DFT results

| formula | space group | method | elastic Debye temperature [K] |
|---|---|---|---|
| Ag5 Al4 Zn3 | Cm | SevenNet-l3i5 (machine-learned potential) | 146.6 |